Calculated properties

1. Rh7Sn [Fm-3m, no. 225]: DFT (r2SCAN) compression modulus 252 GPa
2. La3Ta2P2N4 [I4/mmm]: DFT (r2SCAN) compression modulus 137 GPa
3. KInTe2 [I4/mcm, no. 140]: DFT (r2SCAN) compression modulus 19 GPa
4. La3AuN [Pnma, no. 62]: r²SCAN+rVV10 compression modulus 78 GPa
5. Hf3O3N2 [Cmcm, no. 63]: DFT (r2SCAN) compression modulus 194 GPa
6. Zr3SnO8 [P1, no. 1]: DFT (r2SCAN) compression modulus 201 GPa
7. YCuIn [P-62m, no. 189]: DFT (r2SCAN) compression modulus 83 GPa
8. TmPt8 [I4/mmm, no. 139]: DFT (r2SCAN) compression modulus 235 GPa
9. Cs2MnCl4 [I4/mmm, no. 139]: r²SCAN+U+rVV10 compression modulus 24 GPa
10. Zr3Pt3Sb4 [I-43d, no. 220]: r²SCAN+rVV10 compression modulus 141 GPa
11. Co13Cu2 [P-1]: DFT (r2SCAN) compression modulus 195 GPa
12. Lu2SI2 [R-3m, no. 166]: r²SCAN+rVV10 compression modulus 34 GPa
13. MnNi3Ge2 [P63/mmc]: DFT (r2SCAN) compression modulus 150 GPa
14. La4PdCu3 [Pm, no. 6]: DFT (r2SCAN) compression modulus 56 GPa
15. Ag2CdSiTe4 [I-4]: DFT (r2SCAN) compression modulus 44 GPa
16. AgSnSe2 [R-3m, no. 166]: r²SCAN+rVV10 compression modulus 72 GPa